Task: estimate the r2SCAN+U result for TiVMoO6 (P42nm).
Answer: volume 10.7 Å³/atom

Task: estimate the DFT (r2SCAN) result for monoclinic Ge1 Mg3 N4 Sr1 (No. 8).
Answer: n-type DOS effective mass 0.28 m0, 300 K effective density of conduction-band states N_C 3.8e+18 per cm³, energy separation to the next conduction band 2.08 eV, effective mass of holes 1.4 m0, hole density-of-states effective mass 3.6 m0 and effective valence band density of states (300 K) 1.7e+20 per cm³

Task: estimate the DFT (r2SCAN) result for monoclinic Au3 Mn1 Zn4 (No. 12).
Answer: volume 15.6 Å³/atom

Task: estimate the DFT (r2SCAN) result for cubic B6 Co22 Sb1 (No. 225).
Answer: 3d-projected electron count per Co site in the occupied bands 7.8, mean energy of the filled cobalt 3d states measured from the Fermi level -2.68 eV, 2p-projected electron count per B site in the occupied bands 2.8, mean energy of the filled boron 2p states measured from the Fermi level -4.68 eV, 5s-projected electron count per Sb site in the occupied bands 1.5 and mean energy of the filled antimony 5s states measured from the Fermi level -11.36 eV